[DD-PBE0 on r2SCAN+rVV10 geometries] SrTiO3 in its perovskite form, strained (111) film, lattice-matched in plane to CaRuO3, P-1 structure (remark: not checked against measurements): theoretical band-gap energy = 3.39 eV
[HSE06 on r2SCAN geometries] low-density a-InGaZnO4 (ρ = 4.75 g/cm³), Zn atom (neighbours O at 1.82, 1.89 and 2.06 Å; nearest metal Ga at 2.97 Å; 1.95 Å from the defect) at an O vacancy (charge +2; the missing O was bonded to 1 In, 1 Ga and 2 Zn; nearest metals Zn at 2.0 Å, Ga at 2.1 Å, Zn at 2.1 Å, In at 2.9 Å and Zn at 3.1 Å) (remark: such values missed their lab check; a learned potential made the glass; the sign means little, as η is near 1): electric quadrupole interaction constant C_Q(⁶⁷Zn) = -47.6 MHz, asymmetry parameter η of the electric field gradient tensor = 1
[PBE0-D3(BJ)/SMD//B3LYP-D4 with no outer waters] aqueous conversion of [VO2(C3H4O4)(H2O)3]⁺ (distorted octahedral, singlet, ligand bound by 1 carboxyl O, protonated at carboxyl O ×2) to [VO(C3H4O4)(OH)2(H2O)]⁺ (octahedral, singlet, ligand bound by 2 carboxyl O, protonated at carboxyl O ×2), balanced by liquid water; ligand, in any protonation state: malonate (remark: not checked against measurements): standard Gibbs energy difference (products − reactants) at 25 °C = -1.2 kJ/mol
[PBEsol (partly with r2SCAN force constants) + T-matrix and Boltzmann transport] cubic diamond (C), Zn_C defect, 1 × 10^20 defects per cm^3, each with charge +1 and 3 unpaired electrons, no phonon scattering by free carriers (remark: the same calculation in r2SCAN missed its lab check on dopants that give free carriers; leaves out scattering by the defect's spin or reorientation; from a small supercell, whose images affect the defect strongly): lattice thermal conductivity at 300 K with a boundary scattering length of 20 nm = 64.9 W/m·K, lattice thermal conductivity at 300 K with a boundary scattering length of 100 nm = 178 W/m·K, lattice thermal conductivity at 300 K with a boundary scattering length of 1000 nm = 343 W/m·K
[DD-r2SCAN] monoclinic ZrO2 (space group P21/c), Si on Zr's site, net spin 1 μB at charge +1 and 0 μB at charge 0, in a metastable form at charge +1 (remark: the host also self-traps holes; such values missed their lab check): vertical photoionization energy for hole emission from charge state +1 = 2.64 eV
[HSE06 on r2SCAN geometries] AlN (space group F-43m), γ-line for a rigid shift of 1/2[110] on the (001) plane, slip between atomic layers separated by 1.09 Å (remark: not checked against measurements): unstable stacking-fault energy, relaxed only along the normal = 5530 mJ/m²
[PBEsol] NiYSi3 (space group Cmmm), structure optimized with r2SCAN, axes chosen so that b > c > a: mean Fermi velocity vF = 6.86 ×10⁵ m/s
[r2SCAN] H_i in a-In-Ga-Zn-O (In:Ga:Zn = 3:1:1), q = -1, H attached to an O that binds In at 2.13 Å and 2.16 Å, with the second-nearest O 1.9 Å from H (remark: a learned potential made the glass; this method's wavenumbers just missed their lab check): O-H stretching vibration wavenumber without anharmonic correction = 3413 cm⁻¹, d(O–H) = 0.983 angstrom, net atomic charge of H from Bader analysis = 0.60 e
[r2SCAN ΔSCF on r2SCAN+rVV10 geometries] clean monoclinic HfO2(-111) surface, C atom (bonded to 3 H and N, and to Hf of the surface) of intact adsorbed HfCp(NMe2)3, surface coverage 0.76 nm⁻² (remark: not checked against measurements): C 1s BE shift with respect to C attached to 3 H and one N in the free CpHf(NMe2)3 molecule = 0.21 eV, initial-state term of the carbon 1s core-level shift (CLS), taking carbon bonded to 3 H and N in an isolated (C₅H₅)Hf[N(CH₃)₂]₃ molecule as zero = 1.59 eV, final-state (relaxation) contribution to the C 1s binding-energy shift vs C bound to 3 H and one N in gaseous CpHf(NMe2)3 = -1.38 eV
[RPBE ΔSCF on r2SCAN+rVV10 geometries] TiSi2(001) (Strukturbericht C54, clean surface), C atom (bonded to 3 C, and to Ti of the surface) of intact adsorbed Pt(MeCp)Me3, surface coverage 0.64 nm⁻² (remark: not checked against measurements; the thin slab distorts; the surface is metastable, as it has a lower form; partly dissociated, with a bond stretched by over 18%; at best metastable, as a reacted form is lower): core-level C 1s binding-energy shift (relative to C bonded to 3 C and Pt in gaseous Pt(MeCp)Me3, after adding the adsorbate-free surface's work function) = -2.49 eV
[HSE06] 4H-SiC, (O_C + Vac_Si) complex, minimum-energy configuration at every charge state (remark: not checked against measurements): E_f(strained) − E_f(unstrained) for q = +1 at EF = E_VBM, hydrostatic ΔV/V0 = -1.5% = 8 meV, E_f(strained) − E_f(unstrained) for q = +1 at EF = E_VBM, hydrostatic ΔV/V0 = +1.5% = -21 meV, formation energy at -2% (001) biaxial strain relative to the unstrained crystal, charge state +1, Fermi level at the valence band maximum = 87 meV, formation energy at +2% (001) biaxial strain relative to the unstrained crystal, charge state +1, Fermi level at the valence band maximum = -71 meV, strain-induced shift in formation energy for the lowest-energy defect orientation, uniaxial stress along [100], -1% strain, q = +1, EF = E_VBM = 11 meV, strain-induced shift in formation energy for the lowest-energy defect orientation, uniaxial stress along [100], +1% strain, q = +1, EF = E_VBM = -19 meV
[ωB97X-D3(BJ)] gaseous ZnCl(NMe2)⁺, doublet, cation of: chloro(dimethylamido)zinc: ZPE correction = 2.232 eV
[RPBE on rescaled rev-vdW-DF2 geometries] As substituting for one Si atom at a depth of 1.5 Å in Si-terminated IrSi(011), shortest axis b, longest axis c (remark: the same calculation in rev-vdW-DF2 missed its lab check on pure metals): ΔE_sub (As from AsH3(g) − 3/2 H2(g), Si to Si(s)) = 0.59 eV
[rev-vdW-DF2] elementary step BHCl* + * → BH* + Cl* on Rh(111) (remark: not checked against measurements): reaction energy with each species adsorbed separately = -0.83 eV
[PBE0-D3(BJ)//ωB97X-D3(BJ)] gas-phase dissociation NbO(OMe)3 → NbO(OMe)2 + OCH3 (remark: not checked against measurements): BDE at 0 K = 4.44 eV
[r2SCAN+rVV10] Ti(C5Me5)(OMe)3 adsorbed on hydroxylated α-Al2O3(0001), with 15.3 bridging OH per nm², 0.73 intact molecules per nm²: shortest H···O hydrogen-bond distance (surface O-H donor) = 2.00 angstrom, largest-magnitude change in Ti-O bond length on adsorption (signed) = 0.027 angstrom, largest-magnitude change in Ti-C bond length on adsorption (signed) = -0.020 angstrom, largest-magnitude change in C-O bond length on adsorption (signed) = 0.016 angstrom
[PBE0-D3(BJ)//ωB97X-D3(BJ)] gas-phase dissociative electron attachment e⁻ + ZrCl(OMe) → Zr(OMe) + Cl⁻ (remark: not checked against measurements; a ground state's spin is unsure): thermodynamic threshold (T = 0 K) = 1.80 eV
[transition-state theory on rev-vdW-DF2//r2SCAN+rVV10] (2×1)-reconstructed Si(100) carrying one Cl on every dimer atom, etch step Cl2(g) → Cl (held as an anion, near the surface but with no covalent bond to it) + Cl (on a further Si and a further Si), with the surface's Si-Si parted (the first reaction of Cl2 near the Ge-Si back bond of (*Si)2(*SiCl)GeCl; Ge in place of the reacting Si atom), 1.18 nm² supercell (remark: r2SCAN+rVV10 missed its lab check on barriers; another bond may react more easily): log10 of the pseudo-first-order rate constant in s⁻¹ per free site, from the gas at 1 Torr and 25 °C = -7.6, log10 of the pseudo-first-order rate constant in s⁻¹ per free site, from the gas at 1 Torr and 250 °C = -3.5, log10 of the pseudo-first-order rate constant in s⁻¹ per free site, from the gas at 1 Torr and 600 °C = -1.1, log10 of the surface reaction rate constant in s⁻¹ at 25 °C, from the adsorbed state = -0.8, log10 of the surface reaction rate constant in s⁻¹ at 250 °C, from the adsorbed state = 4.4
[ωB97M-V//ωB97X-D3(BJ)] the gas-phase dissociation SbBr2⁻ → SbBr⁻ + Br (remark: not checked against measurements; a ground state's spin is unsure): dissociation energy at 0 K = 2.93 eV
[harmonic transition-state theory on rev-vdW-DF2] the reaction MoO2(C2H4)F* → MoO2F* + C2H4* on Mo(110) (remark: this method missed its lab check on barriers): log10(kf/s⁻¹) at 200 °C = 7.7, log10(kf/s⁻¹) at 300 °C = 8.7, log10(kf/s⁻¹) at 400 °C = 9.5, log10 of the backward rate constant in site⁻¹ s⁻¹ at 300 °C and unit coverages = 5.8
[PBEsol] β-Si3N4, La_i defect, ground-state configuration along the migration path (remark: not checked against measurements): ΔV_rel (q = +3, EF = EV) = 8.4 Å³, relaxation volume in charge state +3 with the Fermi level at the conduction band minimum = 14.7 Å³
[transition-state theory on optB88-vdW//r2SCAN+rVV10 (no better than guessing on published processes)] bare Ru(0001) versus methylated amorphous SiO2 (a model of SiOCH), with 2.8 Si-CH3 and 1.4 OH per nm², initial uptake of bis(cyclopentadienyl)ruthenium after the inhibitor (dimethylamino)trimethylsilane (100 Pa; a layer with a one-molecule gap in each cell wherever it stays, which leaves SiOCH with none), precursor at 10 Pa (remark: r2SCAN+rVV10 missed its lab check on sticking probabilities; first steps on ideal surfaces, not a film's selectivity; one patch of a glass that a learned potential made; the slab may have a lower form; this approach missed its lab check on selectivity; uptake on Ru(0001) may be too high; uptake on SiOCH may be too low): base-10 logarithm of the uptake rate on Ru(0001) relative to SiOCH at 150 °C = 19.1, base-10 logarithm of the uptake rate on Ru(0001) relative to SiOCH at 250 °C = 15.3, base-10 logarithm of the uptake rate on Ru(0001) relative to SiOCH at 350 °C = 12.9
[r2SCAN-D4//PBE0-D3(BJ)] gas-phase reaction AlMe2(vinyl) → AlHMe2 + C2H2 (remark: not checked against measurements; the saddle lies below the separated products): HTS − H_reactants at 298 K, single step = 179.9 kJ/mol
[ωB97M-V//ωB97X-D3(BJ)] gas-phase ion-pair formation e⁻ + MoCp2Cl → MoCp2⁺ + Cl⁻ + e⁻ (remark: not checked against measurements): thermodynamic threshold (T = 0 K) = 5.77 eV
[rev-vdW-DF2] reaction CoCp(CO)2* + H* → Co(CO)2* + CpH* on Co/Si-terminated CoSi2(110) (remark: the saddle is only one stage's, and another may be higher; DFT didn't follow the whole path): length of the breaking Co-C bond in the transition state = 2.12 angstrom, C···H distance in the TS geometry (bond making) = 1.66 angstrom, imaginary frequency of the transition state (magnitude, rigid slab) = 673 cm⁻¹, net adsorbate charge at the transition state from Bader analysis = -0.51 e, zero-point energy correction to the forward activation energy = -0.05 eV
[HSE06 on r2SCAN geometries] amorphous In-Ga oxide (In:Ga = 3:1), Ga atom (bonded to 5 O; 3.46 Å from the defect) at interstitial H (charge -1; as H on metal; nearest metals In at 1.8 Å, In at 2.0 Å, Ga at 3.3 Å, Ga at 3.4 Å and Ga at 3.5 Å) (remark: such values missed their lab check; a learned potential made the glass; usually not the lowest form at this charge; includes a lasting rearrangement of the glass; the sign means little, as η is near 1): ⁷¹Ga NMR quadrupolar coupling parameter C_Q = -18.5 MHz
[binary-encounter-Bethe (BEB) theory on Hartree-Fock orbitals with an ωB97M-V threshold] gaseous Mo(NtBu)Br, name: bromo(tert-butylimido)molybdenum (remark: not checked against measurements; Hartree-Fock's electronic state may differ from DFT's): Maxwellian EII rate coefficient at kT_e = 2 eV = 7e-16 m³/s, Maxwellian EII rate coefficient at kT_e = 3 eV = 5e-15 m³/s, Maxwellian EII rate coefficient at kT_e = 5 eV = 3e-14 m³/s, Maxwellian EII rate coefficient at kT_e = 10 eV = 1.5e-13 m³/s
[PBEsol on r2SCAN+rVV10 geometries] freestanding corundum-type Al2O3 (α phase, R-3c) nanosheet with (0001) faces and a thickness of 7 cation layers, indexed on a 4.8 × 4.8 × 13.0 Å cell, 2×2 cell, bare, doped with 1 Y for Al per 78 Å² cell, dopants in the middle layers (remark: not checked against measurements): solution energy (taking up bixbyite Y2O3 and giving off corundum) = 2.514 eV per Y, magnitude of the change in the vacuum-level step ΔE_vac due to doping = 0.36 eV
[ωB97M(2)//PBE0-D3(BJ)] the gas-phase reaction Cd(OtBu)2 → Cd(OtBu) + OtBu (remark: not checked against measurements): reaction enthalpy for bond cleavage at 298 K = 297.6 kJ/mol
[binary-encounter-Bethe (BEB) theory on Hartree-Fock orbitals with an ωB97M-V threshold] gaseous NbF5(PH3), name: pentafluoro(phosphine)niobium (remark: not checked against measurements; Hartree-Fock's electronic state may differ from DFT's): Maxwellian EII rate coefficient at kT_e = 2 eV = 5.1e-17 m³/s, Maxwellian EII rate coefficient at kT_e = 3 eV = 6.5e-16 m³/s, Maxwellian EII rate coefficient at kT_e = 5 eV = 6.6e-15 m³/s, Maxwellian EII rate coefficient at kT_e = 10 eV = 5e-14 m³/s
[transition-state theory on HSE06-D3(BJ)//r2SCAN+rVV10] clean InP(110), reaction Ga(C2H5)3(g) → Ga(C2H5)2* + C2H5* (dissociative adsorption; Ga(C2H5)2 goes to the P atom and C2H5 to the In atom) at two top atoms that surface each other across a trough (bare In and bare P), 1.47 nm² cell (remark: r2SCAN+rVV10 missed its lab check on barriers): log10 of the surface reaction rate constant in s⁻¹, starting from the adsorbed state, at 400 °C = 11.3, log10 of the surface reaction rate constant in s⁻¹, starting from the adsorbed state, at 550 °C = 11.6, log10 of the surface reaction rate constant in s⁻¹, starting from the adsorbed state, at 700 °C = 11.8
[r2SCAN on r2SCAN+rVV10 geometries] bare Ru(0001) surface, C atom (bonded to 3 H and C) of intact adsorbed Pt(MeCp)Me3, surface coverage 0.99 nm⁻² (remark: partly dissociated, with a bond stretched by over 18%; at best metastable, as a reacted form is lower): net Bader charge of the carbon atom in the ground state = 0.07 e, C Bader charge (core-hole state, incl. hole charge) = -1.12 e, increase in the adsorbate's Bader electron population with the core hole (an overestimate of the charge transfer) = 0.63